DFT results

Compound, Symmetry, Case, Functional, Remark, Energy relative to the rock-salt phase [meV atom⁻¹]
GeSe (germanium(II) selenide), F-43m, -, DFT-LDA, doubtful: it includes the strain energy of another functional's geometry, 360.5
CuCl (copper monochloride), P4/nmm, -, GGA-PBEsol, -, -114.7
NbN (niobium(III) nitride), P6_3mc, -, SevenNet-l3i5 (machine-learned potential), -, 167.1
WC-type vanadium(IV) carbide, -, -, r2SCAN meta-GGA, doubtful: it includes the strain energy of another functional's geometry, 403.3
ScN (scandium(III) nitride), P-6m2, -, PET-OMAD-S (machine-learned potential), -, 551.5
AgCl (silver monochloride), P6_3mc, -, GFN1-xTB (tight binding), -, -41.15
GeTe (germanium(II) telluride), F-43m, -, r2SCAN meta-GGA, -, 276.3
BaS (barium monosulfide), P6_3/mmc, NiAs-type input structure, vdW-DF-cx, -, 108.2
B2 lithium chloride, -, -, PET-OMAD-S (machine-learned potential), -, 275.1
NaCl (common salt), P6_3/mmc, -, GGA-PBE, -, 58.71
VSe (vanadium(II) selenide), P6_3mc, -, PW91, doubtful: it includes the strain energy of another functional's geometry, 54.87
ScAs (scandium monoarsenide), F-43m, -, WC, doubtful: it includes the strain energy of another functional's geometry, 592.7
ZrC (zirconium(IV) carbide), P-6m2, -, r2SCAN meta-GGA, -, 759.0
CsCl-type indium(II) telluride, -, -, GGA-PBE, -, 216.6
zinc-blende hafnium(IV) carbide, -, -, r2SCAN meta-GGA, doubtful: it includes the strain energy of another functional's geometry, 637.1
CdTe (cadmium(II) telluride), P6_3/mmc, -, PBE+D4, -, 71.39
α-caesium chloride, Pm-3m, -, RPBE+D3, doubtful: it includes the strain energy of another functional's geometry, 24.07
YP (yttrium(III) phosphide), F-43m, -, DFT-LDA, doubtful: it includes the strain energy of another functional's geometry, 678.1
zinc-blende lead monotelluride, -, -, PET-MAD-S 1.6 (machine-learned potential), -, 264.7
WC-type VN, P-6m2, -, MACE-MPA-0 (machine-learned potential), -, 49.02
AsTe, P6_3/mmc, wurtzite-type initial configuration, DFT-LDA, doubtful: it includes the strain energy of another functional's geometry, 233.1
LuS (lutetium monosulfide), F-43m, -, revPBE, doubtful: it includes the strain energy of another functional's geometry, 304.3
WC-type tantalum(IV) carbide, -, -, r2SCAN meta-GGA, doubtful: it includes the strain energy of another functional's geometry, 439.6
RbF, F-43m, -, WC, doubtful: it includes the strain energy of another functional's geometry, 70.22